Calculated properties

crystal	space group	method	average volume per atom [Å³ per atom]
SrLaAlO4	I4mm	RPBE	13